When LaZn2Al2 in I4/mmm is calculated with r²SCAN, the electrons per atom (filled shells, La 5d) is 2.6, the band centre from the Fermi level (filled shells, La 5d) is -2.02 eV, the electrons per atom (filled shells, La 4f) is 0.1, the band centre from the Fermi level (filled shells, La 4f) is -1.62 eV, the electrons per atom (filled shells, Zn 3d) is 9.9 and the band centre from the Fermi level (filled shells, Zn 3d) is -7.52 eV.